At the WC level, Mn<sub>2</sub>CoIn (space group F-43m) (+3.6% biaxial strain in the (001) plane) (remark: doubtful) shows an average volume per atom of 13.7 Å³/atom.
At the r2SCAN meta-GGA level, La<sub>2</sub>S<sub>2</sub>Te (space group I4/mmm) shows a formation energy from the elements of -2.13 eV per atom.
According to HSE06 hybrid DFT, ZrSnPt2S8 (space group C2/m) has a calculated minimum direct band gap of 1.708 eV.
According to r2SCAN meta-GGA, Ag<sub>2</sub>CdSnTeS<sub>2</sub>Se (space group Cm) (+2.4% uniaxial strain along [010]) has a ΔE vs. the undeformed cell of 1.973 meV atom⁻¹ and a stress along the uniaxial loading direction (positive for tension) of 0.981 GPa.
At the MACE-MPA-0 (machine-learned potential) level, TaMoC<sub>2</sub> (space group P-6m2) shows a lowest optical phonon frequency at Γ (imaginary shown as negative) of 140.3 cm⁻¹.
According to HSE06 hybrid DFT, RbLiH<sub>2</sub>Br<sub>2</sub>Cl<sub>2</sub> (space group P1) has a formation energy from the elements of -1.17 eV per atom.
According to rVV10, C4Br2F6Te (space group C2/c) has a B<sub>0</sub> of 11 GPa.
According to r2SCAN meta-GGA, KLaSn<sub>2</sub>O<sub>6</sub> (space group P4/mmm) has a polycrystalline shear modulus in the Voigt-Reuss-Hill approximation of 95.15 GPa, an isotropic Young's modulus in the Voigt–Reuss–Hill (VRH) scheme of 240.3 GPa, a c<sub>11</sub> of 311.4 GPa, a c<sub>12</sub> of 85.04 GPa and a c<sub>13</sub> of 101.2 GPa.